formula & symmetry & theory & result \\
\hline
SrCrNiP$_{2}$ & I-4m2 & DFT (r2SCAN) & elastic modulus c$_{11}$ 174 GPa; elastic modulus c$_{12}$ 43.8 GPa; elastic modulus c$_{13}$ 48.0 GPa; elastic modulus c$_{33}$ 104 GPa; elastic modulus c$_{44}$ 35.2 GPa; elastic modulus c$_{66}$ 70.3 GPa \\
NpRu$_{2}$ & Fd-3m & DFT (r2SCAN) & elastic modulus c$_{11}$ 187 GPa; elastic modulus c$_{12}$ 158 GPa; elastic modulus c$_{44}$ 38.4 GPa \\
Ti2VPdN & P4/mmm & DFT (r2SCAN) & elastic modulus c$_{11}$ 379 GPa; elastic modulus c$_{12}$ 114 GPa; elastic modulus c$_{13}$ 98.8 GPa; elastic modulus c$_{33}$ 398 GPa; elastic modulus c$_{44}$ 78.0 GPa; elastic modulus c$_{66}$ 108 GPa \\
Ca9Al4 & I4/m & DFT (r2SCAN) & elastic modulus c$_{16}$ -3.1 GPa \\
Ti5TaFe4 & P4/mmm & DFT (r2SCAN) & elastic modulus c$_{11}$ 383 GPa; elastic modulus c$_{12}$ 88.6 GPa; elastic modulus c$_{13}$ 119 GPa; elastic modulus c$_{33}$ 311 GPa; elastic modulus c$_{44}$ 90.9 GPa; elastic modulus c$_{66}$ 67.3 GPa \\
Cu6InO8 & Fm-3m & DFT (r2SCAN) & elastic modulus c$_{11}$ 201 GPa; elastic modulus c$_{12}$ 125 GPa; elastic modulus c$_{44}$ 43.5 GPa \\
sodium hexafluorostannate (Na$_{2}$SnF$_{6}$) & P4$_{2}$/mnm & DFT (r2SCAN) & elastic modulus c$_{11}$ 54.4 GPa; elastic modulus c$_{12}$ 40.3 GPa; elastic modulus c$_{13}$ 25.3 GPa; elastic modulus c$_{33}$ 79.6 GPa; elastic modulus c$_{44}$ 14.5 GPa; elastic modulus c$_{66}$ 42.6 GPa \\
potassium Kurrol's salt (KPO$_{3}$) & P2$_{1}$/c & DFT (r2SCAN) & elastic modulus c$_{44}$ 15.5 GPa; elastic modulus c$_{55}$ 16.4 GPa; elastic modulus c$_{66}$ 20.6 GPa; elastic modulus c$_{15}$ 3.2 GPa; elastic modulus c$_{25}$ 4.2 GPa; elastic modulus c$_{35}$ -1.9 GPa \\